Simulation summary

According to transition-state theory on HSE06-D3(BJ)//r2SCAN+rVV10, the reaction N-H* + MoO2Cl2 → N-MoO2Cl* + HCl at a full inhibitor layer of butyltrihydroxysilane (bound by Si(nBu)(OH)3 + NH2* → SiC4H11O3* + NH3; 3.4 per nm²) on amorphous Si3N4 with 4.3 NH2 and 4.3 NH per nm² (1.16 nm² cell, gas at 10 Pa) (remark: not checked against measurements; an unconfirmed saddle; its edge-sharing tetrahedra may be unusually reactive; one patch of a glass that a learned potential made; the slab has a lower form; with estimated vibrations) has a log10 of the rate constant of the reaction from the adsorbed state in s⁻¹ (400 °C) of -3.2. According to transition-state theory on rev-vdW-DF2//r2SCAN+rVV10, the reaction Ru(chd)(CO)3 → Ru(chd)(CO)2* + CO* (Ru(chd)(CO)3 = tricarbonyl(1,3-cyclohexadiene)ruthenium) at a full inhibitor layer of acetic acid (bound by AcOH → C2H3O2* + ½ H2; 7.6 per nm²), less one molecule per cell, on pristine Ru(0001) (at a gas pressure of 10 Pa, in a 1.57 nm² simulation cell) (remark: not checked against measurements; from a constrained structure, not a true saddle; the inhibitors move aside, over an unknown barrier; with estimated vibrations) has a log10 of the rate constant of the reaction from the adsorbed state in s⁻¹ (250 °C) of -20.2. According to transition-state theory on HSE06-D3(BJ)//r2SCAN+rVV10, the reaction Ru(EtCp)2 → C14H17Ru* + H* (by C-H scission; Ru(EtCp)2 = bis(ethylcyclopentadienyl)ruthenium) on a-WO3 surface (4.1 OH nm⁻²) representing the native oxide of tungsten (at a gas pressure of 10 Pa, in a 1.46 nm² simulation cell) (remark: r2SCAN+rVV10 missed its lab check on sticking probabilities; a higher saddle may lie on the way; an unconfirmed saddle; an upper limit; one patch of a glass that a learned potential made; with estimated vibrations) has a log10 of the rate constant of the reaction from the adsorbed state in s⁻¹ (250 °C) of -3.6. At the transition-state theory on ωB97M-V//r2SCAN+rVV10 level, the reaction [C4H9O3P]H* + MoO2Cl2 → [C4H9O3P]MoO2Cl* + HCl at a full inhibitor layer of butylphosphonic acid (bound by BuPO3H2 + OH* → PC4H10O3* + H2O; 3.4 per nm²), less one molecule per cell, on amorphous MoO3 with 4.1 OH per nm² (a model of molybdenum's native oxide) (1.46 nm² cell, gas at 10 Pa) (remark: not checked against measurements; a structure isn't fully relaxed; from a constrained structure, not a true saddle; one patch of a glass that a learned potential made; the reference layer relaxed to a lower form; with estimated vibrations) shows a log10 of the rate constant of the reaction from the adsorbed state in s⁻¹ (400 °C) of 8.2. According to transition-state theory on HSE06-D3(BJ)//r2SCAN+rVV10, the reaction O-[C3H9Si]* + Zr(NMe2)4 → O-Zr(NMe2)3* + [C3H9Si]NMe2 (Zr(NMe2)4 = tetrakis(dimethylamido)zirconium) at a full inhibitor layer of (dimethylamino)trimethylsilane (bound by SiMe3(NMe2) + H* → SiC3H9* + C2H7N; 2.8 per nm²) on amorphous SiO2 with 4.1 OH per nm² (1.45 nm² cell, gas at 10 Pa) (remark: not checked against measurements; one patch of a glass that a learned potential made; the slab has a lower form; with estimated vibrations) has a log10 of the rate constant of the reaction from the adsorbed state in s⁻¹ (250 °C) of -14.6. At the transition-state theory on ωB97M-V//r2SCAN+rVV10 level, the reaction [CH3S]* + HfCp(NMe2)3 → NMe2* + [CH3S]Hf(C5H5)(NMe2)2 (HfCp(NMe2)3 = (cyclopentadienyl)tris(dimethylamido)hafnium) at a full inhibitor layer of methanethiol (bound by MeSH + OH* → CH3S* + H2O; 3.3 per nm²), less one molecule per cell, on amorphous HfO2 with 6.7 OH/nm² (at a gas pressure of 10 Pa, in a 1.19 nm² simulation cell) (remark: not checked against measurements; one patch of a glass that a learned potential made; with estimated vibrations) shows a log10 of the rate constant of the reaction from the adsorbed state in s⁻¹ (250 °C) of -1.4. At the transition-state theory on rev-vdW-DF2//r2SCAN+rVV10 level, the reaction butanal → C4H7O* + H* (as an enolate) on Cu2O(100) slab with 5.6 bridge-bonded OH per nm² (native Cu oxide model) (at a gas pressure of 10 Pa, in a 1.43 nm² simulation cell) (remark: this method missed its lab check on sticking probabilities; a lower path may exist; with estimated vibrations) shows a log10 of the rate constant of the reaction from the adsorbed state in s⁻¹ (250 °C) of -2.6. According to transition-state theory on rev-vdW-DF2//r2SCAN+rVV10, the reaction MoOF5* + H2 → MoHF5(OH)* on amorphous TiO2 with 4.1 OH per nm², carrying the product of O-H* + MoF6 → O-MoF5* + HF (with that O pulled off the surface in the product's settled form) (at a gas pressure of 10 Pa, in a 1.46 nm² simulation cell) (remark: not checked against measurements; one patch of a glass that a learned potential made; the precursor's own reaction is doubtful; the reference surface relaxed to a lower form; with estimated vibrations) has a log10 of the rate constant of the reaction from the adsorbed state in s⁻¹ (250 °C) of -11.3.